DFT results

Compound & Symmetry & Case & Theory & Remark & Result \\
\hline
SnAu2H8 & P-1 & - & HSE06+D3(BJ) & doubtful: the average over energy may be far from the value at the Fermi level itself, and can even change the other way & electronic DOS in a window of about ±0.4 eV centered on the Fermi energy 0.017 states/eV per atom \\
LuPd3Au & P1 & - & r²SCAN & - & electronic DOS in a window of about ±0.4 eV centered on the Fermi energy 0.481 states/eV per atom \\
TiMo3S2Te6 & P3m1 & at 3 GPa & HSE & - & electronic DOS in a window of about ±0.4 eV centered on the Fermi energy 0.174 states/eV per atom \\
pyrochlore Y2V2O7 & - & - & GGA-PBEsol & - & electronic DOS in a window of about ±0.4 eV centered on the Fermi energy 0.478 states/eV per atom; degree of spin polarisation around EF 97.93 %; largest local magnetic moment (spin contribution) 0.812 μ_B \\
KMoOsO6 & P-31m & - & r²SCAN & - & electronic DOS in a window of about ±0.4 eV centered on the Fermi energy 0.403 states/eV per atom; degree of spin polarisation around EF 20.06 %; largest local magnetic moment (spin contribution) 0.503 μ_B \\
MoMnAs & P-43m & +0.75% uniaxial strain along [110] & GGA-PBEsol & - & electronic DOS in a window of about ±0.4 eV centered on the Fermi energy 0.472 states/eV per atom; elastic strain energy 0.508 meV/atom; uniaxial stress (+ tensile, − compressive) 1.436 GPa \\
TaWB & P4/mbm & - & PBEsol+SOC & - & electronic DOS in a window of about ±0.4 eV centered on the Fermi energy 0.375 states/eV per atom \\
MgFeO2 & P4/mmm & - & TM & - & electronic DOS in a window of about ±0.4 eV centered on the Fermi energy 0.548 states/eV per atom; degree of spin polarisation around EF -90.75 %; largest local magnetic moment (spin contribution) 3.602 μ_B \\
La2Fe17 & R-3m & +2% biaxial strain in the (0001) plane, other dimensions held & r²SCAN & - & electronic DOS in a window of about ±0.4 eV centered on the Fermi energy 0.698 states/eV per atom; degree of spin polarisation around EF -58.87 %; largest local magnetic moment (spin contribution) 2.769 μ_B \\
La3Ir7Pd2 & R-3m & - & LDA (VWN) & - & electronic DOS in a window of about ±0.4 eV centered on the Fermi energy 0.847 states/eV per atom \\
PbTaO3 & Pm-3m & - & AM05 & - & electronic DOS in a window of about ±0.4 eV centered on the Fermi energy 0.390 states/eV per atom \\
Sc6Bi2SbTe3 & C2/m & - & r²SCAN & - & electronic DOS in a window of about ±0.4 eV centered on the Fermi energy 0.575 states/eV per atom \\
Ta2Ni2GeSi & Pmc21 & - & r²SCAN & - & electronic DOS in a window of about ±0.4 eV centered on the Fermi energy 0.534 states/eV per atom \\
Ta2IrNi8 & C2/m & - & optPBE-vdW & - & electronic DOS in a window of about ±0.4 eV centered on the Fermi energy 0.999 states/eV per atom \\
Y5ScSb6 & C2/m & -0.75% biaxial strain in the (001) plane & GGA-PBEsol & - & electronic DOS in a window of about ±0.4 eV centered on the Fermi energy 0.177 states/eV per atom; elastic strain energy 0.868 meV/atom; average in-plane stress (tensile positive) -0.687 GPa \\
TaMo3Se8 & P-6m2 & -0.8% biaxial strain in the (0001) plane & r2SCAN+rVV10 & - & electronic DOS in a window of about ±0.4 eV centered on the Fermi energy 0.205 states/eV per atom \\